We ran PBEsol+SOC on Nb2MoSi2 (space group P4/mbm) and found that its density of states within about 0.2 eV of the Fermi level is 0.624 states/eV per atom.

When Y4Au3Zn (space group P4/mmm) (-3% biaxial strain in the (001) plane) is calculated with HSE06 hybrid DFT, the density of states within about 0.2 eV of the Fermi level is 0.516 states/eV per atom and the mean in-plane stress, positive in tension is -4.130 GPa.

We ran vdW-DF-cx on hexagonal MgZn5 (space group P-62m) (fixed AuZn5 cell) and found that its density of states within about 0.2 eV of the Fermi level is 0.238 states/eV per atom.

When tetragonal CoNi2AuIn2 (space group P-4m2) is calculated with DFT (PBEsol) (remark: not the ground state), the density of states within about 0.2 eV of the Fermi level is 1.214 states/eV per atom, the spin polarisation near the Fermi level is -62.47 % and the largest spin moment on one atom is 1.279 μB.

When hexagonal Ti3Co2Ga3 (space group P-62m) is calculated with r2SCAN meta-GGA, the density of states within about 0.2 eV of the Fermi level is 0.478 states/eV per atom.

When CoPt2Cu (space group P4/mmm) is calculated with rSCAN, the density of states within about 0.2 eV of the Fermi level is 0.678 states/eV per atom, the mean Fermi velocity is 4.759 10⁵ m/s, the spin polarisation near the Fermi level is -50.12 % and the largest spin moment on one atom is 2.170 μB.

We ran DFT-LDA on Sc5Co4Ga (space group P4/mmm) (+2.4% uniaxial strain along [100]) and found that its density of states within about 0.2 eV of the Fermi level is 0.568 states/eV per atom and its largest spin moment on one atom is 0.001 μB.

We ran LDA (VWN) on cubic CrMn2Cu (space group Fm-3m) (remark: doubtful) and found that its density of states within about 0.2 eV of the Fermi level is 1.022 states/eV per atom, its mean Fermi velocity is 2.169 10⁵ m/s, its spin polarisation near the Fermi level is -5.93 % and its largest spin moment on one atom is 2.737 μB.